Computed values

r2SCAN+rVV10 predicts that monoclinic (P21/c) HfO2 with Pr on 12.5% of the cation sites and compensating vacancies on 3.12% of the O sites (stress-free, one quasi-random Hf28Pr4O62 cell) has an ECN of Pr of 6.6, a mean bond length around Pr of 2.365 angstrom, an ECN of Hf of 6.5, a mean bond length around Hf of 2.123 angstrom, an ECN of O of 3.3 and a mean bond length around O of 2.137 angstrom.